| Crystal | System | Method | Clamped-ion piezoelectric coefficient e33 [C m⁻²] | Internal-strain contribution to the piezoelectric constant e33 [C m⁻²] | Clamped-ion elastic modulus C33 [GPa] |
|---|---|---|---|---|---|
| polar orthorhombic (Pca21) HfO2 with Lu on 6.25% of the cation sites and compensating vacancies on 1.56% of the O sites | (111) film at +2% biaxial strain, one quasi-random Hf30Lu2O63 cell, single domain, axis 1 the long one and 3 along the polarization as counted from fluorite | r2SCAN+rVV10 | 0.56 | -1.83 | 428 |